DFT results

Within optB88-vdW//rev-vdW-DF2, Si3H8* → SiH3SiHSiH3* + H* on W-precovered, Si-terminated tetragonal WSi2(112) (18.5 W/nm²) (1.24 nm² of surface per periodic cell) (remark: the same calculation in rev-vdW-DF2 missed its lab check on clean surfaces' barriers; an adsorbate has partly split; an adsorbed state may be short-lived; the layer is metastable; only an estimate, as no saddle converged; a reactant or product has no intact minimum; the top lies below the separated reactants or products) is found to have an E_a of the reverse step, with the products adsorbed apart as the reference of -0.19 eV.
Within rev-vdW-DF2, the surface reaction SiH3CH3* → SiH2CH3* + H* over PtSi(011), Si-terminated, axes b < a < c, with a preadsorbed F density of 7.6 per nm² (1.58 nm² of surface per periodic cell) (remark: this method missed its lab check on clean surfaces' barriers; the surface itself rearranges; the layer rearranges into a lower form than its reference; an adsorbed state may be short-lived; the layer has a lower arrangement that the search missed; the saddle has no imaginary mode on a rigid slab; counts from the reactant's rearranged layer; the top may be too high, as its layer is in a higher form than the reactant's; may include a further rebuilding of the surface) is found to have an E_a of the reverse step, with the products adsorbed apart as the reference of 0.79 eV.